Within r2SCAN on rescaled PBEsol geometries, a free-standing 0.4 nm thick (111) film of Co (Fm-3m, No. 225) (2 atomic layers) (remark: this method missed its lab check on elements' work functions) is found to have a work function of 4.95 eV.
Within LAK on r2SCAN+rVV10 geometries, 2H-WS2 (space group P63/mmc) with Br replacing 1.56% of the S atoms (5.7×10²⁰ cm⁻³) (bulk layered crystal, periodic array of neutral dopants, at the undoped r2SCAN+rVV10 lattice, no spin-orbit coupling) (remark: not checked against measurements; its carriers are neither clearly free nor bound) is found to have a mag. moment/dopant of 0.86 μB, a μ(Br) of 0.04 μB and a magnetic moment on the neighbours of Br of 0.58 μB.
Within r2SCAN, N_i in Ga1 In1 O4 Zn1 (P2/m, No. 10) (with its cations ordered, net spin 0 μB at charge +5 and 1 μB at charge +4) (remark: one charge is never the lowest (negative U); an unsure charge correction; one charge would lose its carrier to a band) is found to have a mass-weighted displacement ΔQ between charge states +5 and +4 of 5.00 amu^½ Å and a peak atomic displacement for the +5/+4 charge-state pair of 0.43 Å.
a parallel bilayer of WSi2N4 midway between AbBcBbA BcCaCcB and AbBcBbA CaAbAaC stacking (sites lettered from the bottom, anions in capitals, in an applied vertical field D/ε0, positive upward, atoms held fixed) was studied in rev-vdW-DF2 (remark: not checked against measurements), where its energy relative to AbBcBbA BcCaCcB stacking at 2 V/nm equals 12.72 meV per unit cell.
the surface reaction H2O_ads + Cl_ads → HCl_ads + OH_ads on Si-terminated Mo5Si3(110) was studied in r2SCAN+rVV10//rev-vdW-DF2 (remark: not checked against measurements), where its reaction energy for separately adsorbed reactants and products equals 0.91 eV.
Within HSE06-D3(BJ)//r2SCAN+rVV10, the reaction [C5H7O2]* + MoCl5 → Cl* + [C5H7O2]MoCl4 at a full inhibitor layer of acetylacetone (enol) (bound by Hacac + NH2* → C5H7O2* + NH3; 3.4 per nm²), less one molecule per cell, on amorphous Si3N4 with 4.3 NH2 and 4.3 NH per 100 Å² of surface (1.16 nm² cell) (remark: not checked against measurements; its edge-sharing tetrahedra may be unusually reactive; one patch of a glass that a learned potential made; the slab has a lower form) is found to have a saddle-point energy relative to the isolated reactants of 2.02 eV, an energy barrier with respect to the adsorbed state of 3.43 eV, a final-state energy with products adsorbed, relative to reactants at infinite separation of -0.28 eV and a net reaction energy with reactants and products at infinite separation of -0.56 eV.
Zn/Ru(0001) (single adatom) (unreacted with the surface) was studied in PBEsol (remark: the same calculation in r2SCAN+rVV10 missed its lab check), where its adsorption energy relative to the isolated gas-phase atom (positive = exothermic) equals 1.98 eV.
Within r2SCAN+rVV10, w-Al0.75Sc0.25N:Ga with Ga at 16.7% of cation sites ((0001) film at -1% biaxial strain, one quasi-random Al28Sc12Ga8N48 cell, lowest unconstrained path found for polarization reversal in 48 formula units) (remark: not checked against measurements) is found to have a polarization reversal barrier of 88.7 meV per formula unit.
Bi on Sb's site at the antiphase boundary on (110) in GaSb (F-43m) (charge 0, relative to its site in the bulk) was studied in r2SCAN (VASP) (remark: not checked against measurements), where its site energy ΔE with a coordination shell of 3 Ga and 1 Sb, 1.2 Å from the central plane of the planar defect equals -0.070 eV, its relative energy of the site adjacent to 4 gallium atoms at a distance of 3.2 Å from the middle of the fault equals -0.003 eV and its relative energy of the site adjacent to 4 gallium atoms at a distance of 5.4 Å from the middle of the fault equals -0.003 eV.
the Sc + Cr system (two neutral atoms in free space) (lowest electronic state found, positive if the Cr end is positive) was studied in scalar-relativistic r2SCAN, where its net electric dipole at a pair distance of 0.5 Å equals 1.93 D, its net electric dipole at a pair distance of 0.6 Å equals -2.96 D, its net electric dipole at a pair distance of 0.7 Å equals -3.10 D, its net electric dipole at a pair distance of 0.8 Å equals -0.70 D, its net electric dipole at a pair distance of 0.9 Å equals 0.79 D and its net electric dipole at a pair distance of 1 Å equals 0.84 D.
An O atom (bonded to 4 In; 3.60 Å from the defect) at interstitial H (charge +1; as a hydroxyl; nearest metals Ga at 2.4 Å, Zn at 2.7 Å, In at 2.7 Å, Ga at 2.8 Å and In at 3.0 Å) in amorphous In-Ga-Zn oxide (In:Ga:Zn = 1:2:1) was studied in r2SCAN (remark: such values missed their lab check; a learned potential made the glass), where its nuclear quadrupole coupling constant C_Q of ¹⁷O equals 2.16 MHz and its ηQ equals 0.62.
α-PbO2-like TiO2 with Ge occupying 7 of the Ti sites in 8 formula units (one quasi-random cell, stress-free, space group C2) was studied in r2SCAN+rVV10 (remark: not checked against measurements; the α-PbO2-type cell's phonons weren't tested), where its mean bond distance around Ge equals 1.893 Å, its effective number of neighbours coordinating germanium equals 5.9, its mean bond distance around Ti equals 1.938 Å and its effective number of neighbours coordinating titanium equals 5.8.
C_O in Hf1 O4 Zr1 (Pc, No. 7) (polar orthorhombic phase, Hf and Zr in alternate (001) planes, charge +3, spin 1/2, on the O site with 2 Hf and 2 Zr at a mean 2.19 Å, about C1 symmetry, nucleus: Hf with 7 O at 2.04 to 2.27 Å, 4.8 Å from the atom with the most spin) was studied in r2SCAN on HSE06 geometries (remark: the isotropic part lacks core polarization), where its ¹⁷⁷Hf isotropic hyperfine parameter a_iso equals 12.9 MHz and its axial hyperfine constant b of hafnium-177 with A∥ = a + 2b equals 0.53 MHz.
Within HSE06 on r2SCAN geometries, 3C-SiC (F-43m) with Sb on 1.56% of the Si sites (7.6×10²⁰ cm⁻³) (periodic array of neutral dopants, at the undoped r2SCAN lattice, no spin-orbit coupling) (remark: not checked against measurements) is found to have a relative band velocity at EF (doped/undoped, with the dopant-array band-folding correction) of 1, a spectral weight retained by the unfolded band at EF of 99 %, a Sb-projected weight of the band at EF of 4.7 % and a projected weight of the undoped band on the atom to be replaced, at the Fermi surface of 1.1 %.
Within r2SCAN+rVV10, the reaction Sc-O + H2O → Sc-OH + H-O of one molecule with one Sc-O bond in amorphous Sc2O3 (at one 2.31 Å bond picked as typical, with the attacked Sc bonded to 7 O, and the leaving O to 4 Sc at angles of 90°, 100° and 132° to the bond, in the product) (remark: a learned potential made the glass; other bonds change too) is found to have a separation between the Sc under attack and the departing O of 3.52 Å, a Sc(attacked)–O(molecule) distance of 2.15 Å, an internuclear distance r from the transferred H to the O of the attacking molecule of 3.28 Å and an interatomic distance between the departing O and the migrating H of 0.99 Å.
Within r2SCAN with half a core hole, an O atom (neighbours Ga at 1.88 Å (which has 4 O), Ga at 2.02 Å (5 O), In at 2.15 Å (6 O), In at 2.40 Å (6 O); 2.6 Å from the defect) at an O vacancy (charge +2; the missing O was bonded to 2 Ga and 1 Zn; nearest metals Zn at 2.0 Å, Ga at 2.2 Å, Ga at 2.3 Å, Ga at 2.5 Å and Ga at 3.3 Å) in a-In–Ga–Zn–O with cation ratio In:Ga:Zn = 2:1:1 (1 eV broadening, energy scale calibrated to ZnO's measured peak) (remark: not checked against measurements; a learned potential made the glass) is found to have a maximum cross-section σ_max of the 1st of 3 O K-edge absorption peaks of 1.08 Mb, an O K-edge XAS intensity at the top of peak 2 of 3 (as a cross section) of 0.99 Mb and a σ_peak (O K-edge XAS, peak 3 of 3) of 0.49 Mb.
Within r2SCAN molecular dynamics, a recoiling C atom in SiC (F-43m) (bonded to 4 Si, 184-atom cell at 0 K, kicked along [-0.08 -1 -0.75], 33° from pointing at a bonded neighbour, on a line that passes 0.5 Å from the C atom 3.0 Å ahead, one trajectory after a recoil of 29.7 eV) is found to have a recoil atom displacement after 270.43 fs of 3.45 Å and a recoil atom displacement after 404.94 fs of 3.34 Å.
Zr on Si's site in α-quartz SiO2 (P3221) (charge -1, spin 1/2, about C2 symmetry, nucleus: O with 1 Si at 1.58 Å and 1 Zr at 2.00 Å, 2.0 Å from the atom with the most spin, mean of 2 alike) was studied in PBEsol on HSE06 geometries (remark: a lower, rearranged state exists), where its isotropic ¹⁷O hyperfine constant A_iso equals -6.04 MHz, its anisotropic ¹⁷O hyperfine coupling constant b (A∥ = a + 2b) equals -3.56 MHz, its ¹⁷O nuclear quadrupole coupling e²Qq/h equals -2.18 MHz and its local spin population from Voronoi analysis equals 0.050 electrons.
Bis(cyclopentadienyl)dimethylhafnium adsorbed on a full inhibitor layer of (dimethylamino)trimethylsilane (bound by SiMe3(NMe2) + H* → SiC3H9* + C2H7N; 2.5 per nm²) on amorphous HfO2 with 6.7 OH per nm² (1.19 nm² cell) was studied in HSE06-D3(BJ)//r2SCAN+rVV10 (remark: not checked against measurements; one patch of a glass that a learned potential made), where its ΔE_ads for the molecularly adsorbed state (negative = stable) equals -0.87 eV.
Within DD-r2SCAN, Os_Zr in baddeleyite (ZrO2) (net spin 1 μB at charge -3 and 0 μB at charge -4, in a metastable form at charge -3) (remark: one charge is never the lowest (negative U); the host also self-traps holes; such values missed their lab check) is found to have a PL band width W(0 K) for hole capture by the -4 state of 0.52 eV.
C_O in B-Nb2O5 (C2/c, No. 15) (on the 8f site with 2 Nb neighbours at a mean 1.94 Å) was studied in r2SCAN (remark: a lower state may be missing), where its number of unpaired spins in charge state +6 equals 0.0 and its number of unpaired spins in charge state -2 equals 0.0.
Within PBE0-D3(BJ), gaseous ZrH4 is found to have a dipole moment of 0.00 D, a HOMO level of -8.51 eV, a calculated ε_LUMO − ε_HOMO of 6.09 eV, a ZPE of 57.4 kJ mol⁻¹, a S°_298 of 232 J/(mol K) and a harmonic wavenumber of the strongest infrared band of 1674 cm-1.
Ge (Fd-3m) doped with 0.781 at.% substitutional Te (3.4×10²⁰ cm⁻³) (periodic array of neutral dopants, at the undoped r2SCAN lattice, no spin-orbit coupling, conduction band edge taken at L) was studied in r2SCAN (remark: not checked against measurements; its carriers are neither clearly free nor bound), where its host-core-aligned shift of the valence band maximum (VBM) with doping equals -0.052 eV, its spectral weight retained by the valence band edge equals 98 %, its atom-projected weight of Te at the valence band edge EV equals 1.1 %, its doping-induced conduction band edge shift (aligned at the host cores) equals -0.073 eV, its fraction of spectral weight preserved at the conduction band edge equals 93 % and its Te character of the CBM equals 1.9 %.
Within RPBE//r2SCAN+rVV10, the reaction In* + 3 F* + 3 CH4(g) → In vacancy + In(CH3)3(g) + 3 HF(g) at a top In atom (originally bonded to 3 O and 3 F) on fluorinated bixbyite In2O3(111) with 3.4 F/nm² (1.78 nm² cell) (remark: r2SCAN+rVV10 missed its lab check on which materials etch) is found to have a ΔE_rxn per atom removed (overall reaction) of 6.51 eV.